Calculated properties

Ag3Au2Sc2 in C2/m, monoclinic, in the Sc2Au2Zn3 lattice; r²SCAN; mean distance to the nearest neighbour: 2.621 Å; mean distance from the Ag site to its first shell of neighbours: 2.678 Å
MoS2Se4Sn2 in P3m1, trigonal, under 3 GPa; HSE; calculated band gap: 0.0 eV
Cd2SeSn2Te3 in R-3m, rhombohedral; GGA-PBEsol; volume: 28 Å³/atom
Ga4NiRu3 in R-3m, rhombohedral, in the Ru3PtGa4 lattice; GGA-PBEsol; calculated band gap: 0.0 eV
N8Si5Sn in I-4, tetragonal; vdW-DF3-opt2; energy of formation: -0.9 eV/atom
SeSn3Te2 in I4/mmm, tetragonal; GGA-PBEsol; reflectance at 589 nm: 71.72 %; refractive index at 589 nm: 3.568; extinction coefficient at 589 nm: 5.440; refractive index at 193 nm: 1.181; extinction coefficient at 193 nm: 2.003
Sn2GeSi in R-3m; PET-OMat-S (machine-learned potential); energy of formation: 0.1 eV/atom
AlC2Ti3 MAX phase; HSE; calculated band gap: 0.0 eV; vs measured: band gap 0 eV (MAX phase, a metal, no gap)
Al2Te3 in I41md, tetragonal; r²SCANh; calculated smallest direct gap: 2.756 eV; vs measured: Al2Te3 (wurtzite, P63mc): optical gap 2.2 eV (300 K)
Bi2Sb4SeTe8 in P3m1, trigonal, +6.75% shear deformation between [1-100] and [11-20]; PBE0; calculated band gap: 0.8 eV
F8TlV in Amm2, orthorhombic; r²SCAN; mean electron mass: 0.56 m_e
Mo2Ti5 in I4/mmm, tetragonal; SevenNet-l3i5 (machine-learned potential) (remark: doubtful: it relaxed to a cell whose proportions differ from the given one's by over 8%; without LO-TO splitting); top optical phonon: 179 cm-1
MgS6SeZn6 in R3m, rhombohedral; GGA-PBEsol; volume: 20 Å³/atom
AsBiN2Sr6 in Fm-3m, cubic; GGA-PBEsol; volume: 27 Å³/atom
NbZnGa in P63/mmc; PET-OMat-S (machine-learned potential) (remark: without LO-TO splitting); top optical phonon: 241 cm-1
KLiTe2Zn in I-4m2, tetragonal; DFT-LDA (remark: without LO-TO splitting); top optical phonon: 370 cm-1